Simulation summary

Calculations on a Ga atom (bonded to 4 O; 3.85 Å from the defect) at an O vacancy holding two H (charge 0; as two H on metals; the missing O was bonded to 1 Ga and 3 Zn; nearest metals Ga at 1.8 Å, Zn at 2.1 Å, Zn at 2.2 Å, Zn at 3.1 Å and Zn at 3.2 Å) in amorphous Ga-Zn-O with Ga:Zn = 1:2 with DFT-r2SCAN (remark: not checked against measurements; a learned potential made the glass; includes a lasting rearrangement of the glass; with the core hole its sign may differ) yield a Ga 1s binding energy shift in the initial-state approximation, relative to the Ga mean in the pristine film of 0.07 eV and an initial-state ΔBE(Ga 1s) vs. the same atom without the defect of 0.08 eV.

Calculations on the reaction Pt(PF3)2* → Pt(PF3)* + PF3* on Si-terminated PtSi(011) (axes b < a < c) precovered with 10.1 Si per nm² (surface cell area 1.58 nm²) with RPBE//rev-vdW-DF2 yield a forward barrier E_a,fwd, referenced to the adsorbed reactant of 0.45 eV and a reverse activation barrier from the separately adsorbed products of 0.11 eV.

Calculations on an O atom (neighbours Ga at 1.83 Å (which has 4 O), Ga at 1.85 Å (4 O), Zn at 2.01 Å (3 O); 3.2 Å from the defect) at an O vacancy holding one H (charge +1; as H on metal; the missing O was bonded to 2 Ga and 1 Zn; nearest metals Ga at 1.6 Å, Ga at 2.0 Å, Zn at 2.5 Å, Zn at 3.1 Å and Zn at 3.3 Å) in amorphous Ga-Zn-O with Ga:Zn = 1:1 with DFT-r2SCAN (remark: such values missed their lab check; a learned potential made the glass) yield a ¹⁷O quadrupolar coupling constant C_Q of 5.90 MHz and an EFG tensor asymmetry of 0.53.

Calculations on the reaction In* + F* + Hdmae(g) → In(dmae)* + HF(g) (dmae = 2-dimethylaminoethoxide) at a top In atom (originally bonded to 6 F) on InF3(01-12) (1.17 nm² cell) with rev-vdW-DF2//r2SCAN+rVV10 (remark: not checked against measurements) yield a ligand-uptake reaction energy of -0.79 eV.

With r2SCAN molecular dynamics, we obtain for one impact of a neutral 25 eV Xe atom on bare Cu(111) (incident along the normal, aimed at a point 0.1 Å from the highest Cu atom, on a line that passes 0.10 Å from Cu at the top and 1.36 Å from Cu 2.1 Å below the top, slab at 0 K, depths below the host's highest atom, negative above it) (remark: one trajectory, not a mean) a potential energy gained by the system at time 579.8 fs of 5.63 eV.

With DD-PBE0 on HSE06 geometries, we obtain for a defect pair of an yttrium-on-hafnium substitution and a zirconium-on-hafnium substitution in HfO2 (#29) (charge 0, spin 1/2, about C1 symmetry, nucleus: Y with 7 O at 2.15 to 2.43 Å, part of the defect, 4.67 Å from the atom with the most spin) (remark: the electron may be partly the host's own; the isotropic part lacks core polarization) an isotropic part of the ⁸⁹Y hyperfine tensor of -2.56 MHz and an anisotropic ⁸⁹Y hyperfine parameter b (A∥ = a + 2b) of -1.65 MHz.

With r2SCAN+rVV10, we obtain for an O vacancy near the interface of amorphous HfO2 on one-layer MoS2 (a-HfO2 side, 3.0 Å from interface 2, site with 4 Hf nearest neighbors) (remark: one site in one model; a lower electronic state wasn't relaxed; a nearby site is lower; a lower state of another sort isn't counted; a lower structure may be missing; the same calculation in HSE06 missed its lab check) a U_eff = E(q+1) + E(q−1) − 2E(q) at q = +1 of 0.08 eV.

Calculations on a surface Al atom (bonded to 3 O, and to O of the adsorbate; 0.6 Å below the adsorbate-free surface's top heavy atom) beside reacted EtOH (split into C2H5O (on Al) and H (on O)) on bare a-Al2O3 (θ = 0.90 nm⁻²) with r2SCAN on r2SCAN+rVV10 geometries (remark: one small patch, and a learned potential made the glass; other products may be lower) yield a ground-state QTAIM charge of Al of 2.48 e and a Q_Bader of Al (final state, incl. core-hole charge) of 2.95 e.